{"formula": "AuAsTe", "sg": "Pca21", "xc": "r2SCAN+rVV10", "non-polar reference's energy above the crystal [meV/atom]": 140}
{"formula": "Cs2S3", "sg": "Cmc21", "xc": "r2SCAN+rVV10", "non-polar reference's energy above the crystal [meV/atom]": 302}
{"formula": "GeAsP", "sg": "C2, #5", "xc": "r2SCAN+rVV10", "non-polar reference's energy above the crystal [meV/atom]": 421}
{"formula": "BiInSn2Te5", "sg": "Cmc2_1, #36", "xc": "r2SCAN+rVV10", "non-polar reference's energy above the crystal [meV/atom]": 79.5}